Si (silicon), V_Si-V_Si complex, charge -1, spin 1/2, about Cs symmetry, nucleus: Si with 4 Si at 2.36 to 2.37 Å, 3.9 Å from the atom with the most spin, mean of 2 alike by PBEsol on HSE06 geometries (remark: the ground state is unsure; may not be the lowest state of this charge; another electronic state than HSE06's; may be spin-contaminated; not the lowest state that a search found) => spin-up minus spin-down electron count in the atom's Voronoi cell 0.001 electrons
HfO2 (hafnium oxide) [Pca2_1], V_O, charge -1, spin 1/2, on the O site with 4 Hf at a mean 2.18 Å, about C1 symmetry, nucleus: Hf with 6 O at 2.04 to 2.23 Å, 3.38 Å from the atom with the most spin by PBEsol on HSE06 geometries (remark: the electron may be partly the host's own) => spin-up minus spin-down electron count in the atom's Voronoi cell 0.097 electrons
4H-silicon carbide, Ni_Si, 4H polytype, charge +1, spin 1/2, on the hexagonal site of Si, about Cs symmetry, nucleus: Ni with 4 C at 1.92 to 1.94 Å, part of the defect and with the most spin by PBEsol on HSE06 geometries => spin-up minus spin-down electron count in the atom's Voronoi cell 0.419 electrons